PBEsol predicts that RhY$_{3}$ (Pnma, #62) has an average DOS within approximately ±0.4 eV of the Fermi level of 1.081 states/eV per atom.
HSE06 predicts that a neutral Ta vacancy (site 1 of 3) in Ta5NbW6 (Immm) (24-atom cell) has an average DOS within approximately ±0.4 eV of the Fermi level of 0.698 states/eV per atom.